DFT results

| Compound | Space group | Case | Functional | Remark | Relative energy (lowest-energy step site set to zero) [eV] |
|---|---|---|---|---|---|
| Ru | P63/mmc | adsorbed atomic S on the (0001) surface, unreconstructed, with the A step (close-packed, with a square microfacet), on the vicinal (01-19) surface with terraces 10.5 Å wide on average, between A and B steps in turn, one S per 8.1 Å of step, with S at the step, in an fcc hollow, bonded to 1 Ru of the step's foot and 2 Ru of the terrace | PBEsol | not checked against measurements; on a coarse k-mesh; may be a saddle | 0.53 |